| formula | space group | case | method | remark | result |
|---|---|---|---|---|---|
| PdLaGe2Si | I4mm | - | MACE-MPA-0 (machine-learned potential) | - | mean atomic volume 20.0 Å³ per atom |
| CdTe | - | -1% equibiaxial strain in (110) | PET-OMAD-S+D3(BJ) (machine-learned potential) | - | E(ε) − E(0) 1.318 meV atom⁻¹; average in-plane stress (σxx + σyy)/2 (tensile > 0) -0.649 GPa |
| MnAu5 | P-62m | at 6 GPa | DFT-r2SCAN | - | lattice parameter a 4.939 Å; lattice parameter c 4.713 Å; volumetric mass density 17.34 g/cm^3; average nearest-neighbor distance ⟨dNN⟩ 2.824 Å; shortest bond length from Mn to its first coordination sphere 2.851 Å; maximum distance from Mn to its first-shell neighbors 2.857 Å |
| LaAuGa2 | R-3m | - | PET-OMAD-S (machine-learned potential) | - | formation energy -0.68 eV/atom |
| LuMoN3 | Ama2 | - | DFT-HSE06 | - | mean atomic volume 14.0 Å³ per atom |
| HfZrPtSe6 | P3m1 | - | optB88-vdW | - | mean atomic volume 24.5 Å³ per atom |
| PbNaSeCl | R3m | - | DFT-PBEsol | without LO-TO splitting | highest optical phonon frequency at Γ 167 cm-1 |
| ZnSe | - | +1% [110] uniaxial strain, lateral dimensions fixed | DFT-PBEsol | - | E(ε) − E(0) 0.629 meV atom⁻¹; uniaxial stress (tension positive) 1.084 GPa |